the gas-phase dissociation SiMe2(SMe)⁻ → SiMe2⁻ + SMe was studied in ωB97M-V//ωB97X-D3(BJ) (remark: not checked against measurements), where its dissociation energy at 0 K equals 3.62 eV.

Within PBE0-D3(BJ)//ωB97X-D3(BJ), the gas-phase bond fission of HOCO yielding C(OH) + O (parent molecule: hydroxyformyl radical) (remark: not checked against measurements) is found to have a bond dissociation energy (BDE) at 0 K of 6.67 eV.

the gas-phase reaction InMe2(NHEt) → InHMe2 + HN=CHMe was studied in transition-state theory on CCSD(T)//PBE0-D3(BJ) (remark: not checked against measurements), where its decadic logarithm of k∞ in s⁻¹ at a temperature of 200 °C equals -2.1, its decadic logarithm of k∞ in s⁻¹ at a temperature of 300 °C equals 0.5 and its decadic logarithm of k∞ in s⁻¹ at a temperature of 400 °C equals 2.4.

Within r²SCAN+rVV10, the reaction Si-O + HF → Si-F + H-O of one molecule with one Si-O bond in Si₄O₅N₂ in the amorphous state (attack on Si bonded to 2 O and 2 N, cleaving one typical 1.61 Å bond to O that bridges 2 Si at 167°) (remark: a learned potential made the glass) is found to have a zero-point shift in the energy of the molecular precursor state at the bond (free gas and empty glass as reference) of 0.08 eV and a ZPVE contribution to the reaction energy ΔE_r (w.r.t. the gas-phase reactant and guest-free glass) of 0.12 eV.

Within r²SCAN on HSE06 geometries, a Pt–H defect pair (Pt_Si–Hᵢ) in diamond cubic silicon (charge 0, spin 1/2, about Cs symmetry, nucleus: Pt with 1 H at 1.62 Å and 4 Si at 2.37 to 2.38 Å, part of the defect and with the most spin) (remark: transition-metal guests' couplings missed their lab check; much of the isotropic part may be the PAW potential's error; the orbital term is left out, and may be large; in a test radical the isotropic part was over 25% off the all-electron value) is found to have an isotropic ¹⁹⁵Pt hyperfine coupling constant A_iso of -305 MHz.

w-Al₀.₀₈₃Ga₀.₉₁₇N with a 180° domain wall on (213̄0) (IDB* structure, kink-kink separation 2.5 cells, kink-mediated wall motion using the existing kinks, one random occupation of 216 sites) was studied in r²SCAN on r²SCAN+rVV10 geometries (remark: not checked against measurements), where its domain wall energy density equals 370 mJ/m².

Within r²SCAN with HSE06 band edges, a N interstitial defect in YAG (yttrium aluminum garnet) (each chemical potential set to the energy per atom of the pure element) (remark: a lower state may be missing; not checked against measurements) is found to have a formation energy with the Fermi level at midgap of 5.27 eV and a thermodynamically stable charge state at E_F = E_VBM + E_g/2 of 0.00 e.

Within binary-encounter-Bethe (BEB) theory on Hartree-Fock orbitals with an ωB97M-V threshold, gaseous Ru(CO)3(CNMe) (name: tricarbonyl(methyl isocyanide)ruthenium) (remark: not checked against measurements; Hartree-Fock's electronic state may differ from DFT's) is found to have a k_ion (Maxwellian electrons, k_BT = 2 eV) of 8.6e-16 m³/s, a k_ion (Maxwellian electrons, k_BT = 3 eV) of 4.9e-15 m³/s, a k_ion (Maxwellian electrons, k_BT = 5 eV) of 2.6e-14 m³/s and a k_ion (Maxwellian electrons, k_BT = 10 eV) of 1.3e-13 m³/s.

2L SnSe₂ with antiparallel AbC-AcB stacking order (under a normal load of 1 GPa, stacking sequence read from the bottom, uppercase = anion) was studied in HSE06 on r²SCAN+rVV10 geometries (remark: not checked against measurements), where its calculated band gap E_g equals 1.31 eV.

Within r²SCAN-D4//ωB97X-D3(BJ), the gas-phase ligand exchange SiH3N(CH3)2 + Al(N(CH3)2)3 → SiH2(N(CH3)2)2 + AlH(N(CH3)2)2 (remark: not checked against measurements; the saddle lies below the separated products; a lower saddle may exist) is found to have an enthalpy of activation at 298 K (singlet pathway, from separated reactants) of -6.6 kJ mol⁻¹.

electron-impact cracking of SbHF gas to SbF⁺ + H + 2e⁻ was studied in CCSD(T)//ωB97X-D3(BJ) (remark: not checked against measurements), where its reaction threshold energy from thermochemistry at 0 K equals 11.12 eV.

Within ωB97X-D3(BJ), gaseous CH3CH2SCH3 is found to have a dipole moment μ of 1.68 D.

wurtzite GaN with Gd on 16.7% of the cation sites ((0001) film at -1% biaxial strain, one quasi-random Ga40Gd8N48 cell, uniform polarization reversal through the layered hexagonal structure) was studied in LDA (remark: the same calculation in r2SCAN+rVV10 missed its lab check; real films switch at far lower fields), where its intrinsic E_c from the steepest slope of the path (forward) equals 41.9 MV/cm and its homogeneous-switching coercive field from the path's steepest slope, backward equals 41.0 MV/cm.

The reaction Mo(CO)6 → Mo(CO)5* + CO at a full inhibitor layer of (dimethylamino)dimethyl(octyl)silane (bound by SiMe2(nOct)(NMe2) + H* → SiC10H23* + C2H7N; 2.7 per nm²), less one molecule per cell, on amorphous Al₂O₃ surface with an OH density of 7.2 nm⁻² (1.11 nm² supercell, gas pressure 10 Pa) was studied in transition-state theory on ωB97M-V//r²SCAN+rVV10 (remark: not checked against measurements; an unconfirmed saddle; one patch of a glass that a learned potential made; the slab has a lower form; with estimated vibrations), where its Arrhenius activation energy at 250 °C, relative to the adsorbed state equals 1.73 eV, its log10 of the rate constant from the adsorbed state in s⁻¹ at 250 °C equals -4.4, its log10(k_−1/s⁻¹) for the reverse step at 250 °C equals 6.0 and its log10 of the reaction probability at 250 °C equals -16.1.

polar orthorhombic (Pca21) Hf0.5Zr0.5O2 with Ti on 6.25% of the cation sites ((111) film at +2% biaxial strain, one quasi-random Hf15Zr15Ti2O64 cell, uniform polarization reversal through the tetragonal structure) was studied in HSE06 on r²SCAN+rVV10 geometries (remark: not checked against measurements), where its transition-state energy for polarization switching, relative to the initial polar state equals 45.7 meV per formula unit.

Within HSE06 ΔSCF on r²SCAN+rVV10 geometries, an N atom (in C10H24MoN3; bonded to C and Mo) of the adsorbed product of the step O-H* + Mo(NtBu)2(NMe2)2 → O-Mo(NtBu)2(NMe2)* + HNMe2 on hydroxylated m-HfO₂(1̄11) with terminal and bridging OH coverages of 2.3 and 2.3 nm⁻² (0.76 nm⁻² coverage) (remark: its lab check passed, but had no case like this; the product may have lower forms) is found to have a N 1s core ionization energy (relative to the vacuum level of the surface with no adsorbate, calibrated using one experimental peak) of 402.82 eV.

the aqueous conversion of [Sn(C2O4)(H2O)2] (distorted seesaw, singlet, ligand bound by 2 carboxyl O) to [Sn(C2O4)(H2O)] (trigonal pyramidal, singlet, ligand bound by 2 carboxyl O) (balanced by liquid water; ligand, in any protonation state: oxalate) was studied in r²SCAN-D4/SMD//B3LYP-D4 with no outer waters (remark: not checked against measurements), where its standard free energy change ΔG° at 25 °C equals 6.0 kJ mol⁻¹.

The initial uptake of tetrakis(dimethylamido)zirconium with no inhibitor on (100) face of Cu₂O with 5.6 bridging OH groups per square nanometer, as a model of natively oxidized copper, against amorphous SiO₂ with 4.1 OH groups per square nanometer (precursor pressure at the surface 10 Pa) was studied in transition-state theory on HSE06-D3(BJ)//r²SCAN+rVV10 (no better than guessing on published processes) (remark: r2SCAN+rVV10 missed its lab check on sticking probabilities; first steps on ideal surfaces, not a film's selectivity; one patch of a glass that a learned potential made; the slab has a lower form; this approach missed its lab check on selectivity; uptake on SiO2 may be too high; uptake on oxidised Cu may be too high), where its lg of the uptake rate on surface-oxidised Cu relative to that on SiO₂, at 150 °C equals 0.0, its lg of the uptake rate on surface-oxidised Cu relative to that on SiO₂, at 250 °C equals 0.0 and its lg of the uptake rate on surface-oxidised Cu relative to that on SiO₂, at 350 °C equals 0.0.

Within PBE0-D3(BJ)/SMD//B3LYP-D4, the aqueous cleavage of the Si-O bond of Si(CH3)3-OSi(OH)3 (a cluster model of a silylated oxide or low-k film) by F⁻ with NH4⁺ (3 further explicit waters, etchant at 1 mol/L, its parts already together, associative path) (remark: this method missed its lab check) is found to have an activation free energy at 25 °C (largest rise from the reactants or any earlier minimum) of 90.5 kJ mol⁻¹ and a decadic logarithm of the Eyring–Polanyi rate per bond in s⁻¹ at 25 °C with the pre-formed etchant complex at 1 mol dm⁻³ of -3.1.

An O atom (bonded to 2 In and 1 Zn; to 2 In and 2 Zn without the defect; 2.75 Å from the defect) at an O vacancy holding one H (charge +1; as H on metal; the missing O was bonded to 3 In; nearest metals In at 2.0 Å, In at 2.5 Å, Zn at 2.8 Å, In at 2.9 Å and In at 3.3 Å) in non-crystalline In–Ga–Zn oxide with [In]:[Ga]:[Zn] = 4:2:3 was studied in LAK on r²SCAN geometries (remark: such values missed their lab check; a learned potential made the glass), where its electric quadrupole coupling constant C_Q of the O-17 nucleus equals 3.59 MHz.

Ce on Ge's site in rutile GeO2 [P42/mnm] was studied in DD-RSH-CAM (remark: not checked against measurements), where its luminescence band width at room temperature for capture of an electron by the defect with charge +1 equals 0.80 eV.

an O vacancy with added H near the interface of nitrided SiO2 on the polar faces of 4H-SiC (0.9 Å into the amorphous SiO2 from interface 1, the Si face, (0001), of 4H-SiC against nitrided SiO2) was studied in HSE (remark: one site in one model; shallow levels aren't counted; probably a metastable form), where its equilibrium charge state for E_F = E_VBM of 4H-SiC equals 3 e and its stable defect charge in the n-type limit (E_F = E_CBM) of 4H-SiC equals -1 e.

Within scalar-relativistic r²SCAN, a free pair of neutral germanium and zirconium atoms (lowest-lying electronic state obtained) is found to have a gap from the lowest to the next electron configuration found with the atoms 0.35 Å apart of 0.78 eV, a gap from the lowest to the next electron configuration found with the atoms 0.6 Å apart of 0.04 eV, a gap from the lowest to the next electron configuration found with the atoms 0.7 Å apart of 0.59 eV, a gap from the lowest to the next electron configuration found with the atoms 0.8 Å apart of 0.86 eV, a gap from the lowest to the next electron configuration found with the atoms 0.9 Å apart of 0.82 eV and a gap from the lowest to the next electron configuration found with the atoms 1 Å apart of 0.77 eV.

Within harmonic transition-state theory on RPBE//rev-vdW-DF2, the reaction Ru(cyclo[C(CHCH3)CHCHCHCH])(dmpd)* → Ru(dmpd)* + cyclo[C(CHCH3)CHCHCHCH]* on Ru(10-11) (dmpd: 2,4-dimethylpentadienyl) (remark: the barrier may be too low, as DFT didn't follow the whole path; the saddle is mainly another motion than the bond's breaking) is found to have a log10 of the reverse rate coefficient in s⁻¹ per surface site at 300 °C, for unit coverages of the reacting species of -0.1.